When ZnCuPd3 in Cmcm is calculated with r2SCAN+SOC (remark: doubtful), the density of states within about 0.2 eV of the Fermi level is 0.385 states/eV per atom.

In the lab, FeMnAs (Cu2Sb type, P4/nmm) shows an ordered moment of 3.6 μB (for Mn, M(II) site, mainly Mn). When FeMnAs in F-43m is calculated with MS-PBEl (remark: doubtful), the density of states within about 0.2 eV of the Fermi level is 0.551 states/eV per atom, the mean Fermi velocity is 1.352 10⁵ m/s, the spin polarisation near the Fermi level is 99.46 % and the largest spin moment on one atom is 2.775 μB.

When the (11-20) surface plane of Co3MoSi5 in P3m1 (t_film = 7.5 Å) is calculated with HISS, the density of states within about 0.2 eV of the Fermi level is 0.249 states/eV per atom.

We ran DFT (PBEsol) on the (001) surface plane of Y2GeSb in Cmcm (t_film = 6.1 Å) and found that its density of states within about 0.2 eV of the Fermi level is 0.638 states/eV per atom.

When the (0001) surface of Fe2Ni7 in P-31m (12.0 Å film) is calculated with r2SCAN+rVV10, the density of states within about 0.2 eV of the Fermi level is 0.845 states/eV per atom, the spin polarisation near the Fermi level is -67.02 % and the largest spin moment on one atom is 3.028 μB.

We ran DFT (PBEsol) on the (110) surface plane of CoMn2Cr in P4/mmm (t_film = 4.0 Å) (remark: doubtful) and found that its density of states within about 0.2 eV of the Fermi level is 1.048 states/eV per atom, its spin polarisation near the Fermi level is -1.28 % and its largest spin moment on one atom is 2.700 μB.

We ran r2SCAN meta-GGA on the (110) surface plane of Al2NiRu2 in I4mm (t_film = 8.3 Å) and found that its density of states within about 0.2 eV of the Fermi level is 0.899 states/eV per atom.

When the (101) surface plane of GaPtZr4 in P4/mcc (t_film = 4.2 Å) is calculated with AM05, the density of states within about 0.2 eV of the Fermi level is 1.185 states/eV per atom.

When the (110) surface plane of W3Nb in Fm-3m (t_film = 6.7 Å) is calculated with r2SCAN meta-GGA, the density of states within about 0.2 eV of the Fermi level is 0.973 states/eV per atom.

We ran EV93 on the (110) surface plane of InCuAuTi in F-43m (t_film = 9.0 Å) and found that its density of states within about 0.2 eV of the Fermi level is 0.632 states/eV per atom.

We ran MS1 on a sheet of TiMoSe4 in C2/m (2 layers) and found that its density of states within about 0.2 eV of the Fermi level is 0.525 states/eV per atom.

We ran HSE06 hybrid DFT on AlV2N in P63/mmc and found that its density of states within about 0.2 eV of the Fermi level is 0.440 states/eV per atom.